Compound & Case & Theory & Remark & Result \\
\hline
non-crystalline In–Ga–Zn oxide with [In]:[Ga]:[Zn] = 2:3:1 & O atom (bonded to 3 In and 1 Zn at 1.95 to 2.21 Å), defect-free, melt-quenched sample 4 & HSE06 on r2SCAN geometries & such values missed their lab check; a learned potential made the glass & quadrupole coupling C_Q of ¹⁷O -1.37 MHz \\
amorphous In-Ga mixed oxide with a molar In-to-Ga ratio of 1:1 & O atom (bonded to 1 In and 2 Ga; 3.57 Å from the defect) at an O vacancy holding two H (charge 0; as two H on metals; the missing O was bonded to 2 In and 1 Ga; nearest metals Ga at 1.7 Å, In at 2.2 Å, In at 2.2 Å, In at 3.6 Å and Ga at 3.7 Å) & DFT (r2SCAN) & such values missed their lab check; a learned potential made the glass & quadrupole coupling C_Q of ¹⁷O 5.08 MHz; field-gradient asymmetry η 0.32 \\
non-crystalline In–Ga–Zn oxide with [In]:[Ga]:[Zn] = 3:2:1 & O atom (bonded to 1 In and 2 Ga; 3.32 Å from the defect) at interstitial H (charge +1; as a hydroxyl; nearest metals Ga at 2.3 Å, Zn at 2.5 Å, Ga at 2.7 Å, In at 2.7 Å and Ga at 3.0 Å) & LAK on r2SCAN geometries & such values missed their lab check; a learned potential made the glass & quadrupole coupling C_Q of ¹⁷O 4.76 MHz \\
non-crystalline In–Ga–Zn oxide with [In]:[Ga]:[Zn] = 4:1:1 & O atom (bonded to 1 In, 1 Ga and 1 Zn; 2.94 Å from the defect) at an O vacancy (charge +2; the missing O was bonded to 2 In and 1 Zn; nearest metals Zn at 1.9 Å, In at 1.9 Å, In at 2.3 Å, In at 3.1 Å and In at 3.2 Å) & LAK on r2SCAN geometries & such values missed their lab check; a learned potential made the glass & quadrupole coupling C_Q of ¹⁷O 5.52 MHz \\
non-crystalline In–Ga–Zn oxide with [In]:[Ga]:[Zn] = 5:1:6 & O atom (bonded to 1 In and 2 Zn; 3.20 Å from the defect) at an O vacancy with one H 3.7 Å away (charge -1; as H on metal; the missing O was bonded to 2 In and 2 Zn; the metals nearest to the vacant site are Zn at 1.8 Å, In at 2.0 Å, Zn at 2.3 Å, In at 2.7 Å and In at 3.4 Å) & HSE06 on r2SCAN geometries & such values missed their lab check; a learned potential made the glass; it may ionize in a larger cell; metals trap two of the electrons, and in HSE06 such forms are almost never as stable as charge +1 & quadrupole coupling C_Q of ¹⁷O -4.34 MHz \\
amorphous In-Ga oxide (In:Ga = 1:5) & O atom (bonded to 1 In and 2 Ga; 2.87 Å from the defect) at interstitial H (charge +1; as a hydroxyl; nearest metals Ga at 2.5 Å, In at 2.6 Å, Ga at 2.6 Å, In at 2.6 Å and Ga at 2.7 Å) & LAK on r2SCAN geometries & such values missed their lab check; a learned potential made the glass & quadrupole coupling C_Q of ¹⁷O 5.65 MHz \\
amorphous In-Zn mixed oxide with a molar In-to-Zn ratio of 1:1 & O atom (bonded to 4 Zn; 3.41 Å from the defect) at interstitial H (charge -1; as a hydroxyl; nearest metals Zn at 2.4 Å, Zn at 2.5 Å, Zn at 2.6 Å, Zn at 2.8 Å and In at 3.3 Å) & HSE06 on r2SCAN geometries & such values missed their lab check; a learned potential made the glass; it may ionize in a larger cell; metals trap two of the electrons, and in HSE06 such forms are almost never as stable as charge +1 & quadrupole coupling C_Q of ¹⁷O 2.11 MHz \\
amorphous Ga-Zn mixed oxide with a molar Ga-to-Zn ratio of 5:1 & O atom (bonded to 3 Ga at 1.85 to 1.89 Å) (the higher in coupling of 2 such), defect-free, melt-quenched sample 7 & DFT (r2SCAN) & such values missed their lab check; a learned potential made the glass & quadrupole coupling C_Q of ¹⁷O 5.67 MHz; field-gradient asymmetry η 0.31 \\